DFT results

- Ba2 P3 Zn2 (space group C2/m, no. 12), F in an interstitial position: r²SCAN+rVV10 change in cell volume induced by one extra fluorine atom 30.3 Å^3, change in total magnetic moment of the cell on adding one F atom 0.00 μB
- YTa3N6 (space group P21/m), interstitial F: r2SCAN change in cell volume induced by one extra fluorine atom 14.8 Å^3, change in total magnetic moment of the cell on adding one F atom 0.00 μB
- C4 Nb4 Ta1 (space group I4/m, no. 87), F in an interstitial position: r2SCAN (remark: with one C atom pushed out of its site) change in cell volume induced by one extra fluorine atom 7.0 Å^3
- Cd2 Se1 Te2 Zn1 (space group Cmc21, no. 36), F in an interstitial position: r²SCAN+rVV10 change in cell volume induced by one extra fluorine atom -0.3 Å^3, change in total magnetic moment of the cell on adding one F atom 0.00 μB
- Mo4 N3 (space group Imm2, no. 44), F in an interstitial position: r2SCAN (remark: with one N atom pushed out of its site) change in cell volume induced by one extra fluorine atom 10.0 Å^3
- As3 In4 P1 (space group Pmm2, no. 25), F in an interstitial position: r²SCAN+rVV10 change in cell volume induced by one extra fluorine atom 2.2 Å^3, change in total magnetic moment of the cell on adding one F atom 0.00 μB
- NaCl-type CdS, F in an interstitial position: r2SCAN change in cell volume induced by one extra fluorine atom 18.6 Å^3, change in total magnetic moment of the cell on adding one F atom 0.00 μB
- Bi6 O19 Sr4 (space group I23, no. 197), F in an interstitial position: r2SCAN change in cell volume induced by one extra fluorine atom 11.0 Å^3, change in total magnetic moment of the cell on adding one F atom 1 μB
- Ba1 Gd1 O3 (space group R-3c, no. 167), F in an interstitial position: r2SCAN (remark: with one O atom pushed out of its site) change in cell volume induced by one extra fluorine atom 11.1 Å^3
- Mg4 N4 Zr1 (space group P-1, no. 2), F in an interstitial position: r2SCAN change in cell volume induced by one extra fluorine atom -16.4 Å^3, change in total magnetic moment of the cell on adding one F atom 1 μB
- Mo1 W1 (space group Fd-3m, no. 227), F in an interstitial position: MS2 change in cell volume induced by one extra fluorine atom 11.5 Å^3, change in total magnetic moment of the cell on adding one F atom 0.00 μB